First-principles data

With harmonic transition-state theory on rev-vdW-DF2, we obtain for the reaction Ni(iPr-amd)2* → Ni(iPr-amd)* + iPr-amd* on Al/Ni-terminated NiAl(110) (iPr-amd: N,N'-diisopropylacetamidinate) (remark: this method missed its lab check on barriers; the barrier may be far too high, as the path may not begin at the reactant's lowest pose; only an estimate, as no saddle converged) a log10 of the forward rate constant in s⁻¹ (200 °C) of 3.4, a log10 of the forward rate constant in s⁻¹ (300 °C) of 5.1, a log10 of the forward rate constant in s⁻¹ (400 °C) of 6.4, a log10 of the backward rate constant in s⁻¹ (300 °C, per site at unit coverages) of -8.5 and a log10 of the reaction probability per collision from the gas (300 °C) of 0.0.
With harmonic transition-state theory on rev-vdW-DF2, we obtain for the reaction SiBr2* → SiBr* + Br* on Mo(111) (remark: this method missed its lab check on barriers; a reactant or product has no intact minimum; further bonds break past the saddle) a log10 of the forward rate constant in s⁻¹ (200 °C) of 12.2, a log10 of the forward rate constant in s⁻¹ (300 °C) of 12.3, a log10 of the forward rate constant in s⁻¹ (400 °C) of 12.3 and a log10 of the reaction probability per collision from the gas (300 °C) of 0.0.
Calculations on SiBr$_{2}$N(CH$_{3}$)$_{2}$* → SiBrN(CH$_{3}$)$_{2}$* + Br* on the Si-terminated (10$\bar{1}$1) surface of hexagonal MoSi$_{2}$ with harmonic transition-state theory on RPBE//rev-vdW-DF2 yield a log10 of the forward rate constant in s⁻¹ (200 °C) of 11.0, a log10 of the forward rate constant in s⁻¹ (300 °C) of 11.3 and a log10 of the forward rate constant in s⁻¹ (400 °C) of 11.5.
With harmonic transition-state theory on optB88-vdW//rev-vdW-DF2, we obtain for the elementary step cyclo[CH$_{2}$CH$_{2}$CH$_{2}$CHCH]_ads → cyclo[CH$_{2}$CH$_{2}$CHCHCH]_ads + H_ads at the Si-terminated Mo$_{5}$Si$_{3}$(110) surface (remark: the same calculation in rev-vdW-DF2 missed its lab check on barriers) a log10 of the forward rate constant in s⁻¹ (200 °C) of 3.8, a log10 of the forward rate constant in s⁻¹ (300 °C) of 5.4, a log10 of the forward rate constant in s⁻¹ (400 °C) of 6.5, a log10 of the backward rate constant in s⁻¹ (300 °C, per site at unit coverages) of 7.7 and a log10 of the reaction probability per collision from the gas (300 °C) of -0.2.
With harmonic transition-state theory on optB88-vdW//rev-vdW-DF2, we obtain for C$_{2}$H$_{5}$* dissociation to CH$_{3}$CH* + H* at the (0001) surface of cobalt (remark: the same calculation in rev-vdW-DF2 missed its lab check on barriers) a log10 of the forward rate constant in s⁻¹ (200 °C) of 9.5, a log10 of the forward rate constant in s⁻¹ (300 °C) of 10.1, a log10 of the forward rate constant in s⁻¹ (400 °C) of 10.6 and a log10 of the backward rate constant in s⁻¹ (300 °C, per site at unit coverages) of 7.7.
With harmonic transition-state theory on rev-vdW-DF2, we obtain for decomposition of adsorbed CNC(CH3)NC to adsorbed CH3CNC and adsorbed CN on the Ru(10-15) surface (remark: this method missed its lab check on barriers) a log10 of the forward rate constant in s⁻¹ (200 °C) of 7.1, a log10 of the forward rate constant in s⁻¹ (300 °C) of 8.2, a log10 of the forward rate constant in s⁻¹ (400 °C) of 8.9 and a log10 of the backward rate constant in s⁻¹ (300 °C, per site at unit coverages) of 1.6.
Calculations on the decomposition of adsorbed Al(N(CH$_{3}$)$_{2}$)2F to adsorbed Al(N(CH$_{3}$)$_{2}$)2 and adsorbed F on RhAl(110) terminated by both Al and Rh with harmonic transition-state theory on RPBE//rev-vdW-DF2 yield a log10 of the forward rate constant in s⁻¹ (200 °C) of 6.2, a log10 of the forward rate constant in s⁻¹ (300 °C) of 7.6, a log10 of the forward rate constant in s⁻¹ (400 °C) of 8.5, a log10 of the backward rate constant in s⁻¹ (300 °C, per site at unit coverages) of 12.6 and a log10 of the reaction probability per collision from the gas (300 °C) of -2.2.
Calculations on the reaction Ru(tmm)(CO)3* → Ru(CH2C(CH)CH2)(CO)3* + H* on Ru/Si-terminated CsCl-type RuSi(110) precovered with 2.4 tmm per nm² (1.7 nm² cell, tmm: trimethylenemethane) with harmonic transition-state theory on RPBE//rev-vdW-DF2 (remark: may be too fast, as any rise to the separated fragments isn't counted; the reactant is unbound in this method, so this means little) yield a log10 of the forward rate constant in s⁻¹ (200 °C) of -10.7, a log10 of the forward rate constant in s⁻¹ (300 °C) of -6.7 and a log10 of the forward rate constant in s⁻¹ (400 °C) of -3.9.
Calculations on Si$_{3}$H$_{8}$(a) + I(a) → SiH$_{3}$SiH$_{2}$SiH$_{2}$(a) + HI(a) on Mo$_{3}$Si(110) (Si-terminated) with harmonic transition-state theory on optB88-vdW//rev-vdW-DF2 (remark: the same calculation in rev-vdW-DF2 missed its lab check on barriers) yield a log10 of the forward rate constant in s⁻¹ (200 °C, per site at unit coverages) of 0.2, a log10 of the forward rate constant in s⁻¹ (300 °C, per site at unit coverages) of 2.3 and a log10 of the forward rate constant in s⁻¹ (400 °C, per site at unit coverages) of 3.9.
With harmonic transition-state theory on RPBE//rev-vdW-DF2, we obtain for H$_{2}$O(a) + I(a) → HI(a) + OH(a) on Al$_{3}$Ta(110) (Al-terminated) (remark: a lower minimum lies just before the saddle) a log10 of the forward rate constant in s⁻¹ (200 °C, per site at unit coverages) of 5.6, a log10 of the forward rate constant in s⁻¹ (300 °C, per site at unit coverages) of 6.6 and a log10 of the forward rate constant in s⁻¹ (400 °C, per site at unit coverages) of 7.3.
With harmonic transition-state theory on rev-vdW-DF2, we obtain for CHC(C)O(ads) → CCO(ads) + CH(ads) on O-covered Rh(211), initial O coverage 16.9 atoms nm⁻² (1.07 nm² cell) (remark: this method missed its lab check on clean surfaces' barriers; the surface itself rearranges; the layer rearranges into a higher form than its reference, and a lower one may exist; an adsorbed state may be short-lived; the layer has a lower arrangement that the search missed; may include a further rebuilding of the surface; the layer is metastable) a log10 of the forward rate constant in s⁻¹ (200 °C) of 5.0, a log10 of the forward rate constant in s⁻¹ (300 °C) of 6.6 and a log10 of the forward rate constant in s⁻¹ (400 °C) of 7.7.
Calculations on the reaction SiH3CH2CHCH2* → CH2CHCH2* + SiH3* on Si-terminated MnP-type RhSi(011) (axes b < a < c) with harmonic transition-state theory on r2SCAN+rVV10//rev-vdW-DF2 (remark: the same calculation in rev-vdW-DF2 missed its lab check on barriers; it probably has a faster way to split) yield a log10 of the forward rate constant in s⁻¹ (200 °C) of -4.2, a log10 of the forward rate constant in s⁻¹ (300 °C) of -1.0, a log10 of the forward rate constant in s⁻¹ (400 °C) of 1.2, a log10 of the backward rate constant in s⁻¹ (300 °C, per site at unit coverages) of -11.0 and a log10 of the reaction probability per collision from the gas (300 °C) of -9.6.
With harmonic transition-state theory on r2SCAN+rVV10//rev-vdW-DF2, we obtain for F-precovered Ir(211) (11.0 × 10¹⁴ F cm⁻²): N$_{2}$* → 2 N* (1.09 nm² cell) (remark: the same calculation in rev-vdW-DF2 missed its lab check on clean surfaces' barriers; the layer rearranges into a higher form than its reference, and a lower one may exist; the barrier may be too high, as the path starts above the reactants' lowest state) a log10 of the forward rate constant in s⁻¹ (200 °C) of -9.3, a log10 of the forward rate constant in s⁻¹ (300 °C) of -5.6, a log10 of the forward rate constant in s⁻¹ (400 °C) of -3.0 and a log10 of the backward rate constant in s⁻¹ (300 °C, per site at unit coverages) of 10.4.
Calculations on the decomposition of adsorbed Ta((CH$_{3}$)$_{3}$CNH)(NH$_{3}$) to adsorbed Ta(NH$_{3}$) and (CH$_{3}$)$_{3}$CNH on the nitrogen-terminated (10$\bar{1}$1) surface of ε-TaN with harmonic transition-state theory on RPBE//rev-vdW-DF2 yield a log10 of the forward rate constant in s⁻¹ (200 °C) of 3.8, a log10 of the forward rate constant in s⁻¹ (300 °C) of 5.4, a log10 of the forward rate constant in s⁻¹ (400 °C) of 6.6 and a log10 of the backward rate constant in s⁻¹ (300 °C, per site at unit coverages) of 4.5.
With harmonic transition-state theory on rev-vdW-DF2, we obtain for CH$_{2}$C(O)CHC(CH$_{2}$)O(a) → CH$_{2}$C(O)CHCO(a) + CH$_{2}$(a) on the nickel (111) surface (remark: this method missed its lab check on barriers) a log10 of the forward rate constant in s⁻¹ (200 °C) of 4.1, a log10 of the forward rate constant in s⁻¹ (300 °C) of 5.8, a log10 of the forward rate constant in s⁻¹ (400 °C) of 7.0 and a log10 of the backward rate constant in s⁻¹ (300 °C, per site at unit coverages) of 7.4.
Calculations on Mo(NH)(PF$_{3}$)$_{2}$* → MoN(PF$_{3}$)$_{2}$* + H* on the Mo/N-terminated β-Mo$_{2}$N(001) surface with harmonic transition-state theory on RPBE//rev-vdW-DF2 yield a log10 of the forward rate constant in s⁻¹ (200 °C) of 4.1, a log10 of the forward rate constant in s⁻¹ (300 °C) of 5.9, a log10 of the forward rate constant in s⁻¹ (400 °C) of 7.1 and a log10 of the backward rate constant in s⁻¹ (300 °C, per site at unit coverages) of 7.8.
Calculations on the decomposition of adsorbed SiBr$_{3}$N(CH$_{3}$)$_{2}$ to adsorbed SiBr$_{2}$N(CH$_{3}$)$_{2}$ and adsorbed Br on silicon-terminated TiSi(210) (indexed with b < c < a) with harmonic transition-state theory on optB88-vdW//rev-vdW-DF2 (remark: the same calculation in rev-vdW-DF2 missed its lab check on barriers; the saddle is mainly another motion than the bond's breaking) yield a log10 of the forward rate constant in s⁻¹ (200 °C) of 7.9, a log10 of the forward rate constant in s⁻¹ (300 °C) of 8.5, a log10 of the forward rate constant in s⁻¹ (400 °C) of 8.9, a log10 of the backward rate constant in s⁻¹ (300 °C, per site at unit coverages) of -6.7 and a log10 of the reaction probability per collision from the gas (300 °C) of -0.2.
Calculations on CH$_{3}$CC* → CH$_{2}$CC* + H* on C49 TiSi$_{2}$(021) (Si-terminated, a < c < b setting) with harmonic transition-state theory on rev-vdW-DF2 (remark: this method missed its lab check on barriers) yield a log10 of the forward rate constant in s⁻¹ (200 °C) of 2.3, a log10 of the forward rate constant in s⁻¹ (300 °C) of 4.1, a log10 of the forward rate constant in s⁻¹ (400 °C) of 5.3 and a log10 of the backward rate constant in s⁻¹ (300 °C, per site at unit coverages) of 5.1.
Calculations on the elementary step SiBrCl* + * → SiBr* + Cl* on TaSi$_{2}$(10$\bar{1}$2) with Si termination with harmonic transition-state theory on r2SCAN+rVV10//rev-vdW-DF2 (remark: the same calculation in rev-vdW-DF2 missed its lab check on barriers; the saddle is mainly another motion than the bond's breaking) yield a log10 of the forward rate constant in s⁻¹ (200 °C) of 9.3, a log10 of the forward rate constant in s⁻¹ (300 °C) of 9.8, a log10 of the forward rate constant in s⁻¹ (400 °C) of 10.1 and a log10 of the backward rate constant in s⁻¹ (300 °C, per site at unit coverages) of 2.7.
Calculations on the elementary step SiF$_{2}$I$_{2}$* → SiF$_{2}$I* + I* at the Ni/Si-terminated (111) surface of NiSi with harmonic transition-state theory on RPBE//rev-vdW-DF2 (remark: the reactant is unbound in this method, so this means little) yield a log10 of the forward rate constant in s⁻¹ (200 °C) of 9.4, a log10 of the forward rate constant in s⁻¹ (300 °C) of 10.0 and a log10 of the forward rate constant in s⁻¹ (400 °C) of 10.4.
Calculations on the reaction Hf(N(CH3)2)(NH)* + H* → Hf(NH)* + HN(CH3)2* on Hf/N-terminated HfN(100) with harmonic transition-state theory on optB88-vdW//rev-vdW-DF2 (remark: the same calculation in rev-vdW-DF2 missed its lab check on barriers; the program warned about an electronic state; the saddle is only one stage's, and another may be higher; DFT didn't follow the whole path) yield a log10 of the forward rate constant in s⁻¹ (200 °C, per site at unit coverages) of -13.1, a log10 of the forward rate constant in s⁻¹ (300 °C, per site at unit coverages) of -8.3, a log10 of the forward rate constant in s⁻¹ (400 °C, per site at unit coverages) of -5.0 and a log10 of the backward rate constant in s⁻¹ (300 °C, per site at unit coverages) of 7.0.
Calculations on the reaction Al(N(CH3)2)(EtCp)* → Al(N(CH3)2)* + (EtCp)* on Al/Ir-terminated IrAl(110) with harmonic transition-state theory on r2SCAN+rVV10//rev-vdW-DF2 (remark: the same calculation in rev-vdW-DF2 missed its lab check on barriers) yield a log10 of the forward rate constant in s⁻¹ (200 °C) of 8.3, a log10 of the forward rate constant in s⁻¹ (300 °C) of 9.2, a log10 of the forward rate constant in s⁻¹ (400 °C) of 9.9 and a log10 of the backward rate constant in s⁻¹ (300 °C, per site at unit coverages) of 8.6.
Calculations on the reaction Ni(iPr-dad)* → Ni(CH3CH(CH2)NCHCHNCH(CH3)CH3)* + H* on Ni-terminated δ-Ni2Si(100) (axes b < a < c) (iPr-dad: 1,4-diisopropyl-1,4-diazabutadiene) with harmonic transition-state theory on RPBE//rev-vdW-DF2 yield a log10 of the forward rate constant in s⁻¹ (200 °C) of -1.4, a log10 of the forward rate constant in s⁻¹ (300 °C) of 1.0, a log10 of the forward rate constant in s⁻¹ (400 °C) of 2.7 and a log10 of the backward rate constant in s⁻¹ (300 °C, per site at unit coverages) of 8.7.
With harmonic transition-state theory on rev-vdW-DF2, we obtain for the elementary step cyclo[CH(SiH$_{3}$)CHCHCHCH]_ads → cyclo[CH(SiH$_{2}$)CHCHCHCH]_ads + H_ads at the Si-terminated NiSi$_{2}$(111) surface (remark: this method missed its lab check on barriers) a log10 of the forward rate constant in s⁻¹ (200 °C) of -2.7, a log10 of the forward rate constant in s⁻¹ (300 °C) of -0.1, a log10 of the forward rate constant in s⁻¹ (400 °C) of 1.7, a log10 of the backward rate constant in s⁻¹ (300 °C, per site at unit coverages) of -3.5 and a log10 of the reaction probability per collision from the gas (300 °C) of -7.3.